Computed values

RPBE ΔSCF on r²SCAN+rVV10 geometries run on bare (010) surface of NiSi (space group Pnma, b < a and b < c), surface Ni atom (bonded to 6 Si, and to Hf of the adsorbate; 1.3 Å below the adsorbate-free surface's top heavy atom; one of 2 alike) beside reacted HfI4 (split into HfI2 (on Ni and Si), I (on Ni) and I (on Si)), areal coverage of 0.89 per square nanometer (remark: its lab check passed, but had no case like this; the thin slab distorts; the surface is metastable, as it has a lower form; other products may be lower) finished: Ni 2p3/2 core-level shift with respect to the substrate line = -0.53 eV